amorphous InGaZnO_x (In/Ga/Zn molar ratio 4/1/1), In atom (bonded to 5 O; 3.34 Å from the defect) at interstitial H (charge -1; as H on metal; nearest metals Zn at 1.7 Å, Ga at 1.7 Å, Zn at 2.3 Å, Zn at 2.7 Å and Ga at 3.1 Å) | r²SCAN (remark: not checked against measurements; a learned potential made the glass; usually not the lowest form at this charge; without the cell's charged background, about 0.2 eV higher per unit of positive charge; with the core hole its sign may differ) | initial-state contribution to the In 1s binding energy shift from the average over In atoms in the defect-free film 0.07 eV | In 1s binding energy shift without final-state effects, relative to the same atom in the absence of the defect 0.09 eV
amorphous InGaZnO4 of low density (5.24 g/cm³), In atom (bonded to 5 O and 1 H; to 5 O without the defect; 1.90 Å from the defect) at interstitial H (charge -1; as H on metal; nearest metals Zn at 1.8 Å, In at 1.9 Å, Zn at 2.7 Å, Ga at 2.7 Å and In at 2.8 Å) | r²SCAN (remark: not checked against measurements; a learned potential made the glass; usually not the lowest form at this charge; includes a lasting rearrangement of the glass; without the cell's charged background, about 0.2 eV higher per unit of positive charge; with the core hole its sign may differ) | initial-state contribution to the In 1s binding energy shift from the average over In atoms in the defect-free film -0.34 eV | In 1s binding energy shift without final-state effects, relative to the same atom in the absence of the defect -0.18 eV
amorphous indium zinc oxide with an atomic In:Zn ratio of 1:2, In atom (neighbours O at 2.00, 2.03, 2.08 and 2.19 Å; nearest metal Zn at 2.82 Å; 2.39 Å from the defect) at an O vacancy (charge +2; the missing O was bonded to 4 In; nearest metals In at 2.4 Å, In at 2.4 Å, In at 2.5 Å, In at 2.7 Å and Zn at 3.0 Å) | r²SCAN (remark: not checked against measurements; a learned potential made the glass; the structure isn't a minimum in HSE06; without the cell's charged background, about 0.2 eV higher per unit of positive charge; with the core hole its sign may differ) | initial-state contribution to the In 1s binding energy shift from the average over In atoms in the defect-free film 0.55 eV | In 1s binding energy shift without final-state effects, relative to the same atom in the absence of the defect 0.32 eV
amorphous InGaZnO_x (In/Ga/Zn molar ratio 2/1/1), In atom (bonded to 6 O; 2.72 Å from the defect) at interstitial H (charge -1; as a hydroxyl; nearest metals Ga at 2.5 Å, Ga at 2.6 Å, In at 2.7 Å, In at 2.7 Å and In at 2.8 Å) | r²SCAN (remark: not checked against measurements; a learned potential made the glass; metals trap two of the electrons, and in HSE06 such forms are almost never as stable as charge +1; includes a lasting rearrangement of the glass; without the cell's charged background, about 0.2 eV higher per unit of positive charge; with the core hole its sign may differ) | initial-state contribution to the In 1s binding energy shift from the average over In atoms in the defect-free film -0.30 eV | In 1s binding energy shift without final-state effects, relative to the same atom in the absence of the defect 0.30 eV
amorphous InGaZnO_x (In/Ga/Zn molar ratio 1/1/4), In atom (bonded to 5 O; 2.87 Å from the defect) at interstitial H (charge -1; as H on metal; nearest metals Zn at 1.6 Å, Zn at 1.8 Å, In at 2.9 Å, Zn at 3.0 Å and In at 3.3 Å) | r²SCAN (remark: not checked against measurements; a learned potential made the glass; usually not the lowest form at this charge; without the cell's charged background, about 0.2 eV higher per unit of positive charge; with the core hole its sign may differ) | initial-state contribution to the In 1s binding energy shift from the average over In atoms in the defect-free film -0.30 eV | In 1s binding energy shift without final-state effects, relative to the same atom in the absence of the defect 0.12 eV
amorphous InGaZnO_x (In/Ga/Zn molar ratio 10/1/1), In atom (bonded to 5 O; 2.98 Å from the defect) at an O vacancy (charge 0; the missing O was bonded to 3 In; nearest metals In at 1.5 Å, In at 1.9 Å, In at 2.6 Å, In at 3.0 Å and In at 3.5 Å) | r²SCAN (remark: not checked against measurements; a learned potential made the glass; with the core hole its sign may differ) | initial-state contribution to the In 1s binding energy shift from the average over In atoms in the defect-free film 0.16 eV | In 1s binding energy shift without final-state effects, relative to the same atom in the absence of the defect 0.04 eV
amorphous indium zinc oxide with an atomic In:Zn ratio of 2:1, In atom (bonded to 6 O; 3.78 Å from the defect) at interstitial H (charge -1; as a hydroxyl; nearest metals Zn at 2.5 Å, Zn at 2.6 Å, In at 2.6 Å, In at 2.6 Å and In at 2.8 Å) | r²SCAN (remark: not checked against measurements; a learned potential made the glass; it may ionize in a larger cell; metals trap two of the electrons, and in HSE06 such forms are almost never as stable as charge +1; includes a lasting rearrangement of the glass; without the cell's charged background, about 0.2 eV higher per unit of positive charge; with the core hole its sign may differ) | initial-state contribution to the In 1s binding energy shift from the average over In atoms in the defect-free film 0.07 eV | In 1s binding energy shift without final-state effects, relative to the same atom in the absence of the defect 0.06 eV
amorphous indium zinc oxide with an atomic In:Zn ratio of 1:3, In atom (with a share of the trapped electrons; neighbours O at 2.08, 2.16 and 2.20 Å; nearest metal Zn at 2.57 Å; 4.0 Å from the defect) at interstitial H (charge -1; as a hydroxyl; nearest metals Zn at 2.2 Å, Zn at 2.3 Å, Zn at 2.4 Å, Zn at 2.6 Å and In at 2.8 Å) | r²SCAN (remark: not checked against measurements; a learned potential made the glass; it may ionize in a larger cell; metals trap two of the electrons, and in HSE06 such forms are almost never as stable as charge +1; without the cell's charged background, about 0.2 eV higher per unit of positive charge; with the core hole its sign may differ) | initial-state contribution to the In 1s binding energy shift from the average over In atoms in the defect-free film 0.00 eV | In 1s binding energy shift without final-state effects, relative to the same atom in the absence of the defect -0.13 eV
amorphous InGaZnO_x (In/Ga/Zn molar ratio 1/3/2), In atom (bonded to 5 O; 3.22 Å from the defect) at interstitial H (charge -1; as H on metal; nearest metals Zn at 1.7 Å, In at 1.8 Å, Ga at 2.8 Å, In at 3.2 Å and Zn at 3.2 Å) | r²SCAN (remark: not checked against measurements; a learned potential made the glass; the structure isn't a minimum in HSE06; usually not the lowest form at this charge; without the cell's charged background, about 0.2 eV higher per unit of positive charge; with the core hole its sign may differ) | initial-state contribution to the In 1s binding energy shift from the average over In atoms in the defect-free film 0.20 eV | In 1s binding energy shift without final-state effects, relative to the same atom in the absence of the defect -0.20 eV
amorphous InGaZnO_x (In/Ga/Zn molar ratio 1/1/2), In atom (bonded to 5 O; 3.43 Å from the defect) at an O vacancy (charge 0; the missing O was bonded to 1 In and 2 Zn; nearest metals In at 1.8 Å, Zn at 1.8 Å, Zn at 2.2 Å, Zn at 2.8 Å and In at 3.4 Å) | r²SCAN (remark: not checked against measurements; a learned potential made the glass; with the core hole its sign may differ) | initial-state contribution to the In 1s binding energy shift from the average over In atoms in the defect-free film -0.03 eV | In 1s binding energy shift without final-state effects, relative to the same atom in the absence of the defect -0.11 eV
amorphous In-Ga-Zn oxide (In:Ga:Zn = 2:3:1), In atom (bonded to 5 O; 3.86 Å from the defect) at an O vacancy holding two H (charge +2; as one H on metal and a hydroxyl; the missing O was bonded to 1 In and 2 Ga; nearest metals Ga at 2.0 Å, In at 2.0 Å, Ga at 2.5 Å, Zn at 3.5 Å and Ga at 3.5 Å) | r²SCAN (remark: not checked against measurements; a learned potential made the glass; without the cell's charged background, about 0.2 eV higher per unit of positive charge; with the core hole its sign may differ) | initial-state contribution to the In 1s binding energy shift from the average over In atoms in the defect-free film 0.26 eV | In 1s binding energy shift without final-state effects, relative to the same atom in the absence of the defect 0.06 eV
amorphous InGaZnO_x (In/Ga/Zn molar ratio 5/1/3), In atom (bonded to 6 O; 2.68 Å from the defect) at interstitial H (charge +1; as a hydroxyl; nearest metals In at 2.5 Å, In at 2.6 Å, In at 2.7 Å, In at 2.7 Å and In at 3.0 Å) | r²SCAN (remark: not checked against measurements; a learned potential made the glass; without the cell's charged background, about 0.2 eV higher per unit of positive charge; with the core hole its sign may differ) | initial-state contribution to the In 1s binding energy shift from the average over In atoms in the defect-free film 0.42 eV | In 1s binding energy shift without final-state effects, relative to the same atom in the absence of the defect 0.28 eV
amorphous indium gallium oxide with an atomic In:Ga ratio of 1:1, In atom (bonded to 5 O; 3.73 Å from the defect) at an O vacancy (charge 0; the missing O was bonded to 2 In and 1 Ga; nearest metals In at 1.6 Å, In at 1.8 Å, Ga at 2.2 Å, Ga at 3.6 Å and Ga at 3.7 Å) | r²SCAN (remark: not checked against measurements; a learned potential made the glass; with the core hole its sign may differ) | initial-state contribution to the In 1s binding energy shift from the average over In atoms in the defect-free film 0.05 eV | In 1s binding energy shift without final-state effects, relative to the same atom in the absence of the defect -0.02 eV
amorphous In2O3, In atom (bonded to 5 O; 3.33 Å from the defect) at an O vacancy holding two H (charge 0; as two H on metals; the missing O was bonded to 4 In; nearest metals In at 2.1 Å, In at 2.4 Å, In at 2.7 Å, In at 2.8 Å and In at 3.5 Å) | r²SCAN (remark: not checked against measurements; a learned potential made the glass; includes a lasting rearrangement of the glass; with the core hole its sign may differ) | initial-state contribution to the In 1s binding energy shift from the average over In atoms in the defect-free film 0.22 eV | In 1s binding energy shift without final-state effects, relative to the same atom in the absence of the defect -0.08 eV
amorphous InGaZnO_x (In/Ga/Zn molar ratio 3/1/1), In atom (bonded to 6 O; 2.60 Å from the defect) at interstitial H (charge +1; as a hydroxyl; nearest metals In at 2.6 Å, In at 2.6 Å, In at 3.0 Å, Ga at 3.2 Å and In at 3.8 Å) | r²SCAN (remark: not checked against measurements; a learned potential made the glass; without the cell's charged background, about 0.2 eV higher per unit of positive charge; with the core hole its sign may differ) | initial-state contribution to the In 1s binding energy shift from the average over In atoms in the defect-free film 0.31 eV | In 1s binding energy shift without final-state effects, relative to the same atom in the absence of the defect 0.28 eV
amorphous InGaZnO_x (In/Ga/Zn molar ratio 3/1/2), In atom (with a share of the trapped electrons; neighbours O at 2.13, 2.16, 2.23 and 2.34 Å; nearest metal Ga at 2.55 Å; 1.88 Å from the defect) at an O vacancy (charge 0; the missing O was bonded to 1 In, 1 Ga and 2 Zn; nearest metals Ga at 1.7 Å, In at 1.9 Å, Zn at 2.4 Å, Zn at 2.9 Å and Zn at 2.9 Å) | r²SCAN (remark: not checked against measurements; a learned potential made the glass; includes a lasting rearrangement of the glass; with the core hole its sign may differ) | initial-state contribution to the In 1s binding energy shift from the average over In atoms in the defect-free film 0.45 eV | In 1s binding energy shift without final-state effects, relative to the same atom in the absence of the defect 0.30 eV
amorphous indium zinc oxide with an atomic In:Zn ratio of 5:1, In atom (bonded to 4 O; 3.40 Å from the defect) at an O vacancy holding two H (charge 0; as two H on metals; the missing O was bonded to 4 In and 1 Zn; nearest metals Zn at 1.7 Å, In at 2.4 Å, In at 2.6 Å, In at 2.7 Å and In at 2.7 Å) | r²SCAN (remark: not checked against measurements; a learned potential made the glass; with the core hole its sign may differ) | initial-state contribution to the In 1s binding energy shift from the average over In atoms in the defect-free film 0.25 eV | In 1s binding energy shift without final-state effects, relative to the same atom in the absence of the defect 0.09 eV
amorphous In-Ga oxide (In:Ga = 1:2), In atom (bonded to 5 O; to 6 O without the defect; 2.93 Å from the defect) at interstitial H (charge -1; as H on metal; nearest metals Ga at 1.5 Å, Ga at 2.1 Å, In at 2.8 Å, Ga at 2.8 Å and In at 2.9 Å) | r²SCAN (remark: not checked against measurements; a learned potential made the glass; usually not the lowest form at this charge; without the cell's charged background, about 0.2 eV higher per unit of positive charge; with the core hole its sign may differ) | initial-state contribution to the In 1s binding energy shift from the average over In atoms in the defect-free film 0.29 eV | In 1s binding energy shift without final-state effects, relative to the same atom in the absence of the defect -0.07 eV
amorphous indium gallium oxide with an atomic In:Ga ratio of 3:1, In atom (bonded to 6 O; 2.96 Å from the defect) at interstitial H (charge -1; as H on metal; nearest metals In at 1.7 Å, Ga at 2.3 Å, In at 3.0 Å, Ga at 3.2 Å and Ga at 3.2 Å) | r²SCAN (remark: not checked against measurements; a learned potential made the glass; the structure isn't a minimum in HSE06; usually not the lowest form at this charge; includes a lasting rearrangement of the glass; without the cell's charged background, about 0.2 eV higher per unit of positive charge; with the core hole its sign may differ) | initial-state contribution to the In 1s binding energy shift from the average over In atoms in the defect-free film 0.38 eV | In 1s binding energy shift without final-state effects, relative to the same atom in the absence of the defect 0.18 eV
amorphous indium zinc oxide with an atomic In:Zn ratio of 1:5, In atom (bonded to 5 O; 2.68 Å from the defect) at interstitial H (charge -1; as H on metal; nearest metals Zn at 1.7 Å, Zn at 1.7 Å, In at 2.7 Å, In at 3.0 Å and Zn at 3.0 Å) | r²SCAN (remark: not checked against measurements; a learned potential made the glass; usually not the lowest form at this charge; without the cell's charged background, about 0.2 eV higher per unit of positive charge; with the core hole its sign may differ) | initial-state contribution to the In 1s binding energy shift from the average over In atoms in the defect-free film 0.13 eV | In 1s binding energy shift without final-state effects, relative to the same atom in the absence of the defect 0.00 eV
amorphous InGaZnO_x (In/Ga/Zn molar ratio 5/1/6), In atom (bonded to 4 O; 2.70 Å from the defect) at interstitial H (charge -1; as a hydroxyl; nearest metals Zn at 2.3 Å, Zn at 2.4 Å, In at 2.7 Å, In at 2.7 Å and In at 3.1 Å) | r²SCAN (remark: not checked against measurements; a learned potential made the glass; metals trap two of the electrons, and in HSE06 such forms are almost never as stable as charge +1; includes a lasting rearrangement of the glass; without the cell's charged background, about 0.2 eV higher per unit of positive charge; with the core hole its sign may differ) | initial-state contribution to the In 1s binding energy shift from the average over In atoms in the defect-free film -0.06 eV | In 1s binding energy shift without final-state effects, relative to the same atom in the absence of the defect -0.10 eV
amorphous In-Ga-Zn oxide (In:Ga:Zn = 2:1:2), In atom (with a share of the trapped electrons; neighbours O at 2.11, 2.18, 2.34 and 2.39 Å; nearest metal Ga at 2.70 Å; 2.01 Å from the defect) at an O vacancy (charge 0; the missing O was bonded to 3 In and 1 Ga; nearest metals Ga at 1.8 Å, In at 2.0 Å, In at 2.4 Å, In at 2.5 Å and Ga at 3.5 Å) | r²SCAN (remark: not checked against measurements; a learned potential made the glass; with the core hole its sign may differ) | initial-state contribution to the In 1s binding energy shift from the average over In atoms in the defect-free film 0.38 eV | In 1s binding energy shift without final-state effects, relative to the same atom in the absence of the defect 0.03 eV
amorphous In-Ga-Zn oxide (In:Ga:Zn = 2:2:1), In atom (bonded to 5 O; 3.18 Å from the defect) at interstitial H (charge -1; as a hydroxyl; nearest metals Ga at 2.4 Å, Zn at 2.6 Å, Zn at 2.6 Å, In at 2.8 Å and Ga at 2.9 Å) | r²SCAN (remark: not checked against measurements; a learned potential made the glass; it may ionize in a larger cell; metals trap two of the electrons, and in HSE06 such forms are almost never as stable as charge +1; without the cell's charged background, about 0.2 eV higher per unit of positive charge; with the core hole its sign may differ) | initial-state contribution to the In 1s binding energy shift from the average over In atoms in the defect-free film 0.13 eV | In 1s binding energy shift without final-state effects, relative to the same atom in the absence of the defect 0.16 eV
amorphous indium zinc oxide with an atomic In:Zn ratio of 1:1, In atom (bonded to 6 O; 2.69 Å from the defect) at interstitial H (charge -1; as a hydroxyl; nearest metals Zn at 2.0 Å, In at 2.4 Å, In at 2.7 Å, In at 2.7 Å and In at 3.0 Å) | r²SCAN (remark: not checked against measurements; a learned potential made the glass; metals trap two of the electrons, and in HSE06 such forms are almost never as stable as charge +1; without the cell's charged background, about 0.2 eV higher per unit of positive charge; with the core hole its sign may differ) | initial-state contribution to the In 1s binding energy shift from the average over In atoms in the defect-free film -0.76 eV | In 1s binding energy shift without final-state effects, relative to the same atom in the absence of the defect 0.07 eV
amorphous InGaZnO_x (In/Ga/Zn molar ratio 3/2/1), In atom (with a share of the trapped electrons; neighbours O at 2.27, 2.28, 2.51 and 2.64 Å; nearest metal In at 2.96 Å; 1.62 Å from the defect) at an O vacancy (charge 0; the missing O was bonded to 2 In and 1 Zn; nearest metals In at 1.6 Å, In at 2.3 Å, Ga at 2.8 Å, Zn at 2.9 Å and Ga at 3.4 Å) | r²SCAN (remark: not checked against measurements; a learned potential made the glass; with the core hole its sign may differ) | initial-state contribution to the In 1s binding energy shift from the average over In atoms in the defect-free film 0.83 eV | In 1s binding energy shift without final-state effects, relative to the same atom in the absence of the defect 0.33 eV